First-principles data

At the PET-OMat-S (machine-learned potential) level, Zr₃CN₂ in #12 shows an energy measured from that of the C2/m ordering with an unlike-pair fraction of 50% of -2.096 meV per atom.
At the DFT (r2SCAN) level, Mg2ZnO3 in C2/m shows an energy measured from that of the C2/m ordering with an unlike-pair fraction of 50% of 3.048 meV per atom.
At the WC level, Ta2Nb4C3 in C2/m (C2/m order with 44% unlike pairs) (remark: doubtful: it includes the strain energy of another functional's geometry) shows an energy measured from that of the C2/m ordering with an unlike-pair fraction of 50% of -0.150 meV per atom.
According to PBE+D3(BJ), Pt₃S₂Se₄ in #8 has an energy measured from that of the C2/m ordering with an unlike-pair fraction of 50% of -0.798 meV per atom.
According to MACE-MPA-0 (machine-learned potential), Sc₂InN₃ in #164 has an energy measured from that of the C2/m ordering with an unlike-pair fraction of 50% of 11.92 meV per atom.
At the rigid-ion Morse (force field) level, MgZn2O3 in C2/m (C2/m order with 44% unlike pairs) shows an energy measured from that of the C2/m ordering with an unlike-pair fraction of 50% of -0.539 meV per atom.